Within r2SCAN on HSE06 geometries, niobium substituting for zirconium adjacent to an oxygen vacancy defect in monoclinic ZrO2 (charge -2, spin 1/2, on the O site with 4 Zr at a mean 2.21 Å, about C1 symmetry, nucleus: Nb with 6 O at 2.07 to 2.36 Å, part of the defect and with the most spin) (remark: transition-metal guests' couplings missed their lab check; the orbital term is left out, and may be large; in a test radical the isotropic part was over 25% off the all-electron value) is found to have a dipolar ⁹³Nb hyperfine coupling T (A∥ = A_iso + 2T) of -55.2 MHz.